According to r2SCAN+rVV10, RbUOCl4 (space group C2/m) has a size of the O NMR quadrupolar coupling CQ of 1.68 MHz and a highest nuclear quadrupole resonance frequency of oxygen of 0.502 MHz.
According to r²SCAN, cubic GaAuNb3 (space group P213, no. 198) has an unscreened Drude plasma frequency ħω_p of 2.11 eV, a ħω of the lowest plasmon of 16.02 eV, an opaque-surface solar absorptance α_sol of 38 %, a visible light transmittance of a 10 nm film of 15 % and an average interband dielectric loss factor ε″ over the 800–2500 nm band of 58.
According to r2SCAN shifted to the HSE06 gap, tetragonal CdCs2F4 (space group I4/mmm, no. 139) has an optical absorption edge at 1 μm⁻¹ (direct transitions only) of 7.16 eV, a theoretical onset energy in excess of the band gap Eg of 1.04 eV, an optical absorption edge at 10 μm⁻¹ (direct transitions only) of 7.62 eV, an α_direct at λ = 589 nm of 0.00 per μm and an ideal solar cell efficiency η (thickness L = 0.5 μm, direct absorption) of 0.0 %.
According to r²SCAN, the Mössbauer hyperfine parameters of 193Ir in tetragonal Zn4IrNi2 (space group I4/mmm, no. 139) has an Ir IS vs. Ir metal of -0.21 mm/s.